First-principles data

Formula; Space group; System; Functional; Result
rhombohedral CoTa2V3; R-3m; -; r2SCAN; "cell length a 4.925 Å; unit-cell edge length c 12.23 Å"
orthorhombic PdSr3; Cmcm; Sr-site Ca (14-fold site), 1 of 18 replaced; r2SCAN; "cell length a 4.261 Å; b 14.09 Å; unit-cell edge length c 10.44 Å; mean distance between the dopant and its 2 nearest neighbours 2.943 Å; per-atom volume change ΔV/V_0 -1.047 %"
tetragonal Ge2NpRh2; I4/mmm; Ge-site Si, x_Si = 25%; PBEsol; "cell length a 4.030 Å; unit-cell edge length c 10.34 Å; mean distance between the dopant and its 5 nearest neighbours 2.382 Å; per-atom volume change ΔV/V_0 -1.728 %"
Mo3Al8; C2/m; Re substituting for Mo (12-fold site), 1 in 9; r2SCAN; "cell length a 9.141 Å; b 3.636 Å; unit-cell edge length c 10.02 Å; mean distance between the dopant and its 12 nearest neighbours 2.767 Å; per-atom volume change ΔV/V_0 -0.360 %"